Simulation summary

r2SCAN meta-GGA predicts that Na4SiO4 (space group P-1) has a high-frequency dielectric constant of 2.39, an ionic part of the relative permittivity of 3.83, a refr. index of 1.55, a linear birefringence of 0.008, a R (below E_g) of 0.046 and an α_e of 8.58 Å³ per formula unit. As measured, it has a refractive index of 1.53 (single listed value).